| Compound | Space group | Case | Functional | Remark | Result |
|---|---|---|---|---|---|
| diamond cubic silicon | - | substitutional antimony dopant next to fluorine at an interstitial site | r²SCAN | - | (2+/0) thermodynamic transition level above the valence band edge -0.05 eV |
| silicon oxide phosphate (Si5O(PO4)6) | R-3 | copper at an interstitial site | r2SCAN with HSE06 band edges | - | (2+/+) thermodynamic transition level above the valence band edge 0.90 eV; (2+/+) thermodynamic transition level below the conduction band edge 6.95 eV; (+/−) thermodynamic transition level above the valence band edge 5.22 eV; (+/−) thermodynamic transition level below the conduction band edge 2.62 eV |
| magnesium orthotitanate (Mg2TiO4) | P4122 | hydrogen at an interstitial site, in the growth that favours it most | r2SCAN with HSE06 band edges | - | E_form at the VBM (q = +1) -1.99 eV; E_form at the VBM (q = 0) 1.99 eV; E_form at the VBM (q = -1) 7.18 eV |
| Ag2MgSiSe3S | Cm | fluorine-for-selenium substitution, site 4b at 0.11 0.23 0.71 | r2SCAN with HSE06 band edges | - | no-phonon line energy for hole trapping by the defect in charge state -1 1.20 eV; reorganization energy for hole capture by the q = -1 defect 0.69 eV; average phonon energy for hole capture in charge state -1 15 meV; lower bound on the Huang–Rhys factor S for hole capture in charge state -1 45.2; classical hole capture barrier (q = -1) 0.09 eV; PL peak position for radiative hole capture by the -1 charge state 0.51 eV |
| MgP2 | P43212 | small hole polaron | r²SCAN | no self-trapped carrier was found | polaron stabilization energy 0.00 eV |
| Ni5O6 | C2/m | - | r²SCAN | - | nearest-neighbour bond length d(Ni–O) 1.87 Å |
| paracostibite (cobalt antimony sulfide) | - | (010) face, outermost layer Sb, subsurface Co | r²SCAN | - | height of occupied surface states above the valence-band maximum (VBM) 0.24 eV; offset of the empty surface band minimum below the bulk CBM 0.13 eV; direction-averaged surface stress (tensile positive) 0.8 N/m |
| CuMgVO4 | Cmcm | (111) face, outermost layer a half layer of MgO2, subsurface Cu | r²SCAN | - | outward relaxation of surface O atoms relative to the slab center 0.14 Å; outward relaxation of surface Mg atoms relative to the slab center -0.82 Å |
| Mo3Pd2N | P4132 | (100) face, outermost layer a half layer of MoN, subsurface Pd | r²SCAN | - | electron work function 4.33 eV |
| Ru3Si | P4/mmm | (100) surface, ending in half a plane of Ru over RuSi | r²SCAN | - | outward relaxation of surface Ru atoms relative to the slab center -0.19 Å |
| Au2(Se2O5)(SeO3)2 | C2/c | samarium-for-gold substitution, site 4c at 0.25 0.25 0 | r2SCAN with HSE06 band edges | - | FWHM at 300 K of the luminescence from electron capture by a centre of charge +1 0.53 eV |
| C4H6MnO6 | P212121 | (001) face, outermost layer H (out of H3O2), subsurface H2O2 (out of H3O2) and MnO | r2SCAN+U+rVV10 | - | surface formation energy 0.47 J/m^2 |
| HZO (HfZrO4) | Pc | magnesium-for-hafnium substitution next to a tungsten-for-hafnium substitution, an ordered alloy | HSE06 | - | (2−/3−) thermodynamic transition level above the valence band edge 4.93 eV; (2−/3−) thermodynamic transition level below the conduction band edge 0.65 eV |
| WMo2O8 | P-3m1 | (0001) face, outermost layer O, subsurface Mo | r2SCAN+rVV10 | - | outward relaxation of surface O atoms relative to the slab center 0.00 Å |
| BiPaS4 | C2/m | - | r2SCAN+rVV10 | - | monolayer ionization potential 6.83 eV; χ (monolayer) 5.01 eV; layer thickness d (between outermost atomic centres) 2.88 Å; monolayer strain on release from the crystal 0.0 %; interlayer distance in the bulk crystal 5.80 Å; shortest distance between atoms in adjacent layers 3.66 Å |
| C15H15NSe2 | P-1 | P on N's site | r2SCAN+rVV10 with HSE06 band edges | - | (+/0) thermodynamic transition level above the valence band edge 0.12 eV; (+/0) thermodynamic transition level below the conduction band edge 3.68 eV; (0/−) thermodynamic transition level above the valence band edge 3.40 eV; (0/−) thermodynamic transition level below the conduction band edge 0.40 eV |